Ta4WTi2C7 (No. 8)
functional: r2SCAN
remark: doubtful: the average over energy may be far from the value at the Fermi level itself, and can even change the other way
D(E) averaged from about 0.4 eV below to about 0.4 eV above E_F: 0.297 states/eV per atom

WTaS2Se2 (No. 156), on the lattice of WVS2Se2
functional: PBE+D3(BJ)
D(E) averaged from about 0.4 eV below to about 0.4 eV above E_F: 0.352 states/eV per atom

Ta4C3Si (No. 194)
functional: r2SCAN
D(E) averaged from about 0.4 eV below to about 0.4 eV above E_F: 0.346 states/eV per atom

W6Cr7 (No. 166), -0.75% biaxial strain in the (0001) plane
functional: SCAN
remark: doubtful: the average over energy may be far from the value at the Fermi level itself, and can even change the other way
D(E) averaged from about 0.4 eV below to about 0.4 eV above E_F: 0.961 states/eV per atom

GeSi9C2 (No. 8)
functional: TPSS
D(E) averaged from about 0.4 eV below to about 0.4 eV above E_F: 0.110 states/eV per atom

MnRuCo2Pt2Ni2 (No. 123), -3.6% biaxial strain in the (001) plane
functional: PBEsol
D(E) averaged from about 0.4 eV below to about 0.4 eV above E_F: 1.158 states/eV per atom
spin polarisation near the Fermi level: -4.53 %
maximum site-projected spin moment: 3.370 μB

W5SnSi9 (No. 42)
functional: LDA
D(E) averaged from about 0.4 eV below to about 0.4 eV above E_F: 0.158 states/eV per atom

Ge4WSnO8 (No. 10)
functional: PBEsol
D(E) averaged from about 0.4 eV below to about 0.4 eV above E_F: 0.196 states/eV per atom

Mo6InS8 (R-3), -2.25% biaxial strain in the (0001) plane
functional: PBEsol
remark: doubtful
D(E) averaged from about 0.4 eV below to about 0.4 eV above E_F: 0.530 states/eV per atom

Nb2TaN3 (No. 187)
functional: PBEsol
remark: doubtful
D(E) averaged from about 0.4 eV below to about 0.4 eV above E_F: 0.196 states/eV per atom

Ru3PtNi3Ge4 (No. 156), -2.25% biaxial strain in the (0001) plane
functional: r2SCAN
D(E) averaged from about 0.4 eV below to about 0.4 eV above E_F: 0.665 states/eV per atom

MnFe2Pt4Ni5 (No. 99)
functional: PBE
D(E) averaged from about 0.4 eV below to about 0.4 eV above E_F: 0.858 states/eV per atom
spin polarisation near the Fermi level: -33.45 %
maximum site-projected spin moment: 3.364 μB